DFT results

compound & case & theory & remark & result \\
\hline
gaseous Co(CO) & name: carbonylcobalt & B2GP-PLYP-D3(BJ)//ωB97X-D3(BJ) & not checked against measurements & vertical electron affinity 0.76 eV; adiabatic electron affinity 0.81 eV; anion vertical detachment energy 0.81 eV \\
gaseous MoO2I & name: iododioxomolybdenum & r2SCAN-D4//ωB97X-D3(BJ) & not checked against measurements; probably a little low, as the bonds to iodine come out too short & vertical electron affinity 2.07 eV; anion vertical detachment energy 2.73 eV \\
gaseous TiCl3I & name: trichloroiodotitanium & r2SCAN-D4//ωB97X-D3(BJ) & not checked against measurements; probably a little low, as the bonds to iodine come out too short & vertical electron affinity 2.04 eV; anion vertical detachment energy 2.79 eV \\
gaseous CrOCl4 & name: tetrachlorooxochromium & PBE0-D3(BJ)//ωB97X-D3(BJ) & not checked against measurements; the double hybrid and the other functionals disagree; not a one-electron transition, so may not be a spectrum's first strong band & vertical electron affinity 4.10 eV \\
gaseous SnF4(CO) & name: carbonyltetrafluorotin & ωB97M-V//ωB97X-D3(BJ) & not checked against measurements & vertical electron affinity 0.95 eV; adiabatic electron affinity (the anion is in loosely held pieces) 2.35 eV; anion vertical detachment energy (the anion is in loosely held pieces) 4.10 eV \\
gaseous WO & name: tungsten monoxide & r2SCAN-D4//ωB97X-D3(BJ) & not checked against measurements; includes a large, rough spin-orbit shift; a ground state's spin is unsure & vertical electron affinity 1.07 eV; adiabatic electron affinity 1.16 eV \\
gaseous Fe(CO)4(NH3) & name: amminetetracarbonyliron & ωB97M-V//ωB97X-D3(BJ) & not checked against measurements & vertical electron affinity 0.07 eV; anion vertical detachment energy (the anion is in loosely held pieces) 2.83 eV \\
gaseous Ta(OEt) & name: ethoxotantalum & B2GP-PLYP-D3(BJ)//ωB97X-D3(BJ) & not checked against measurements; spin-contaminated; an electronic state is unsure & vertical electron affinity 0.24 eV \\
gaseous TiCl(NH2) & name: amidochlorotitanium & CCSD(T)//ωB97X-D3(BJ) & not checked against measurements; spin-contaminated & vertical electron affinity 0.84 eV; adiabatic electron affinity 0.93 eV; anion vertical detachment energy 0.96 eV \\
gaseous AlHI2 & name: hydridodiiodoaluminium & PBE0-D3(BJ)//ωB97X-D3(BJ) & not checked against measurements & vertical electron affinity 0.49 eV; adiabatic electron affinity 1.45 eV; anion vertical detachment energy 2.33 eV \\
gaseous Ni(PF3)2 & name: bis(trifluorophosphine)nickel & PBE0-D3(BJ)//ωB97X-D3(BJ) & not checked against measurements & vertical electron affinity 0.67 eV \\
gaseous Si(O)H2 & name: dihydridooxosilicon & r2SCAN-D4//ωB97X-D3(BJ) & not checked against measurements & vertical electron affinity 0.54 eV; adiabatic electron affinity 0.98 eV; anion vertical detachment energy 1.69 eV \\
gaseous GeHI2 & name: diiodogermyl radical & B2GP-PLYP-D3(BJ)//ωB97X-D3(BJ) & not checked against measurements; probably a little low, as the bonds to iodine come out too short & vertical electron affinity 2.29 eV; anion vertical detachment energy 3.54 eV \\
gaseous ReO3(OMe) & name: methoxotrioxorhenium & ωB97M-V//ωB97X-D3(BJ) & not checked against measurements; unsure, as CCSD(T) disagrees & vertical electron affinity 0.94 eV; anion vertical detachment energy 2.39 eV \\
gaseous IrF2 & name: iridium difluoride & CCSD(T)//ωB97X-D3(BJ) & not checked against measurements; includes a large, rough spin-orbit shift & vertical electron affinity 2.71 eV; anion vertical detachment energy 2.85 eV \\
gaseous Mo(EtCp)(CO)2 & name: dicarbonyl(ethylcyclopentadienyl)molybdenum & ωB97M-V//ωB97X-D3(BJ) & not checked against measurements & vertical electron affinity 1.26 eV; adiabatic electron affinity 1.45 eV; anion vertical detachment energy 1.83 eV \\